Simulation summary

monoclinic SrPdMnSiGe (C2) by HISS (remark: doubtful) -> cell volume per atom 19.7 Å³/atom